According to r²SCAN, La4Ni3Rh [Pmm2] has an elastic stiffness C11 of 94.9 GPa, an elastic stiffness C12 of 52.3 GPa, an elastic stiffness C13 of 45.2 GPa, an elastic stiffness C22 of 79.5 GPa, an elastic stiffness C23 of 63.0 GPa and an elastic stiffness C33 of 64.6 GPa.
According to r2SCAN+U+rVV10, C8H16CoO12 [P-1] has an elastic stiffness C24 of 3.1 GPa, an elastic stiffness C25 of 5.2 GPa, an elastic stiffness C26 of 0.0 GPa, an elastic stiffness C34 of 1.4 GPa, an elastic stiffness C35 of 10.4 GPa and an elastic stiffness C36 of 2.5 GPa.
According to r²SCAN, ScRh4CuGa2 [P4/mmm] has an elastic stiffness C11 of 321 GPa, an elastic stiffness C12 of 118 GPa, an elastic stiffness C13 of 151 GPa, an elastic stiffness C33 of 291 GPa, an elastic stiffness C44 of 97.1 GPa and an elastic stiffness C66 of 66.7 GPa.
According to r2SCAN+U, CuMn2V3(PO4)6 [P1] has an elastic stiffness C45 of -0.2 GPa, an elastic stiffness C46 of -7.6 GPa and an elastic stiffness C56 of -3.6 GPa.
At the r2SCAN+rVV10 level, (H3O)2ZrF6 [C2/c] shows an elastic stiffness C11 of 50.3 GPa, an elastic stiffness C12 of 26.0 GPa, an elastic stiffness C13 of 31.0 GPa, an elastic stiffness C22 of 76.0 GPa, an elastic stiffness C23 of 29.4 GPa and an elastic stiffness C33 of 98.8 GPa.
At the r²SCAN level, Ti12GaAl3 [Pmmm] shows an elastic stiffness C11 of 193 GPa, an elastic stiffness C12 of 65.1 GPa, an elastic stiffness C13 of 71.0 GPa, an elastic stiffness C22 of 203 GPa, an elastic stiffness C23 of 67.8 GPa and an elastic stiffness C33 of 207 GPa.
At the r²SCAN level, RhIrZn2 [Cm] shows an elastic stiffness C11 of 314 GPa, an elastic stiffness C12 of 134 GPa, an elastic stiffness C13 of 147 GPa, an elastic stiffness C22 of 338 GPa, an elastic stiffness C23 of 149 GPa and an elastic stiffness C33 of 299 GPa.
At the r²SCAN level, Eu2TiO5 [Pnma] shows an elastic stiffness C44 of 85.2 GPa, an elastic stiffness C55 of 50.6 GPa and an elastic stiffness C66 of 67.6 GPa.
At the r²SCAN level, Ca2Ag3TaO6 [C2/m] shows an elastic stiffness C11 of 158 GPa, an elastic stiffness C12 of 56.6 GPa, an elastic stiffness C13 of 66.1 GPa, an elastic stiffness C22 of 148 GPa, an elastic stiffness C23 of 56.2 GPa and an elastic stiffness C33 of 314 GPa.
According to r²SCAN, LaYCo2Si4 [Pm] has an elastic stiffness C46 of 3.5 GPa.
At the r²SCAN level, YCo2AsN [Cmcm] shows an elastic stiffness C11 of 243 GPa, an elastic stiffness C12 of 128 GPa, an elastic stiffness C13 of 109 GPa, an elastic stiffness C22 of 252 GPa, an elastic stiffness C23 of 81.7 GPa and an elastic stiffness C33 of 298 GPa.
At the r2SCAN+rVV10 level, La5AsP4 [Immm] shows an elastic stiffness C11 of 137 GPa, an elastic stiffness C12 of 28.0 GPa, an elastic stiffness C13 of 65.2 GPa, an elastic stiffness C22 of 175 GPa, an elastic stiffness C23 of 27.9 GPa and an elastic stiffness C33 of 137 GPa.